| Compound | Case | Method | Remark | Stable charge across the gap of Si0.75Ge0.25 [e] |
|---|---|---|---|---|
| C on Si's site near the interface of pseudomorphic Si0.75Ge0.25 on Si(001) | 3.4 Å into the Si from interface 1 | DFT (r2SCAN) | one site in one model; shallow levels aren't counted | 0.00 |